Simulation summary

formula & symmetry & system & theory & total magnetic moment per atom [μB/atom] \\
\hline
CsCuCoF$_5$ & C2/c, No. 15 & - & r²SCAN & 0.00 \\
Nd$_2$BiO$_2$ & I4/mmm, No. 139 & +1% (001) biaxial strain & PBEsol & 1.23 \\